* bare Si(100), with buckled dimers (p(2×2)), one impact of a neutral 15 eV Ar atom, incident along the normal, on a line that passes 1.79 Å from Si at the top and 0.84 Å from Si 1.4 Å below the top, slab at 0 K, depths below the host's highest atom, negative above it: r²SCAN molecular dynamics (remark: one trajectory, not a mean) potential energy change at 44.7 fs 5.70 eV, potential energy change at 53.8 fs 5.91 eV, potential energy change at 84.1 fs 7.99 eV, potential energy change at 108.1 fs 8.88 eV, potential energy change at 126.1 fs 8.34 eV, potential energy change at 162.1 fs 8.00 eV